We ran vdW-DF-cx on NiAu4 [I4/mmm] and found that its energy of formation is 0.04 eV/atom.
We ran DFT-PBEsol on GeIr<sub>5</sub> [C2/m] and found that its energy of formation is 0.06 eV/atom.
When CSe2 [Pnma] is calculated with DFT (LDA), the energy of formation is 0.86 eV/atom.
When Ag<sub>2</sub>FeS<sub>4</sub>Sn [Fmm2] is calculated with DFT-PBEsol, the energy of formation is -0.25 eV/atom. In the lab, Ag2FeS4Sn (phase not stated) shows a formation enthalpy of -330.18 kJ/mol (298 K, from EMF temperature dependence, 298-411 K).
We ran DFT (LDA) on Al<sub>7</sub>Cu<sub>6</sub>Pd [P2/m] (remark: doubtful: it includes the strain energy of another functional's geometry) and found that its energy of formation is -0.29 eV/atom.
When C8H7SbSe2 [P21] is calculated with r2SCAN+rVV10 (remark: doubtful: it includes the strain energy of another functional's geometry), the energy of formation is 0.23 eV/atom.
We ran DFT-r2SCAN on AsLuSb [P4/nmm] and found that its energy of formation is -0.76 eV/atom.
We ran DFT-PBEsol on PtNi6Ge [P-6m2] (spins ferromagnetic) and found that its energy of formation is -0.16 eV/atom.
We ran r2SCAN+D4 on CaCsP [P4/nmm] and found that its energy of formation is -0.95 eV/atom.
We ran DFT-PBEsol on La<sub>2</sub>MgS<sub>6</sub>Si [R-3] and found that its energy of formation is -1.53 eV/atom.
When La<sub>3</sub>Pd<sub>4</sub>Si<sub>4</sub> [Immm] is calculated with r2SCAN+SOC (remark: doubtful: it includes the strain energy of another functional's geometry), the energy of formation is -0.99 eV/atom.
When Ru<sub>3</sub>Ti<sub>5</sub> [P4/mmm] is calculated with DFT (LDA) (remark: doubtful: it includes the strain energy of another functional's geometry), the energy of formation is -0.57 eV/atom.
When Cu<sub>2</sub>Ga<sub>2</sub>Y [P4/nmm] is calculated with DFT-r2SCAN (remark: doubtful: it includes the strain energy of another functional's geometry), the energy of formation is -0.49 eV/atom.
When AlCuSe<sub>3</sub>Zn [Cm] is calculated with DFT-PBEsol, the energy of formation is -0.58 eV/atom.
When Y5CoLi4 [P4/mmm] is calculated with PET-OMat-S (machine-learned potential), the energy of formation is 0.07 eV/atom.
We ran SevenNet-l3i5 (machine-learned potential) on calcium tellurate (CaTeO<sub>4</sub>) [I4<sub>1</sub>/a] and found that its energy of formation is -1.73 eV/atom.
When Se<sub>8</sub>TaTi<sub>3</sub> [P-3m1] is calculated with DFT-HSE06 (remark: doubtful: it includes the strain energy of another functional's geometry), the energy of formation is -1.19 eV/atom.
When AgAs<sub>2</sub>K<sub>5</sub> [R-3m] is calculated with PET-OMat-S+D3(BJ) (machine-learned potential), the energy of formation is -0.37 eV/atom.
When Pd<sub>6</sub>Ta<sub>7</sub> [R-3m] is calculated with DFT-PBEsol, the energy of formation is -0.22 eV/atom.
We ran SCAN on Zr3SSe2Te3 [P3m1] (remark: doubtful: it includes the strain energy of another functional's geometry) and found that its energy of formation is -1.30 eV/atom.
When Cu<sub>2</sub>Ni [Cmmm] is calculated with SCAN+rVV10 (remark: doubtful: it includes the strain energy of another functional's geometry), the energy of formation is 0.05 eV/atom.
When Sc5IrIn4 [P4/mmm] is calculated with SCAN+rVV10 (remark: doubtful: it includes the strain energy of another functional's geometry), the energy of formation is -0.74 eV/atom.
We ran DFT-r2SCAN on Pt<sub>2</sub>Si<sub>3</sub> [P-3m1] and found that its energy of formation is -0.31 eV/atom.
We ran DFT-PBEsol on LaY4Cd5 [P4/mmm] and found that its energy of formation is -0.36 eV/atom.